First-principles data

According to DFT-r2SCAN, InBN2 (I-42d) has a lattice parameter a of 4.512 angstrom and a unit cell dimension c of 7.578 angstrom. At the DFT-PBEsol level, the Ir_As defect in silver thioarsenate (Pmn21) (1 in 4) shows a lattice parameter a of 7.757 angstrom, a b-axis length of 6.828 angstrom, a unit cell dimension c of 6.535 angstrom, an average nearest-neighbor distance at the 4-coordinate dopant site of 2.210 angstrom and a lattice volume change on a per-atom basis of -0.442 %.